* Ru (0001), bare, tricarbonyl(trimethylenemethane)ruthenium adsorbed on a full inhibitor layer of acetic acid (bound by AcOH → C2H3O2* + ½ H2; 7.6 per nm²), 1.57 nm² cell: r2SCAN+rVV10 (remark: not checked against measurements) energy of molecular adsorption, with negative values meaning bound -0.39 eV
* the gas-phase dissociative ionization e⁻ + HCOOH → HOCO⁺ + H + 2 e⁻, parent molecule: formic acid: ωB97M-V//ωB97X-D3(BJ) 0 K thermochemical threshold energy 12.20 eV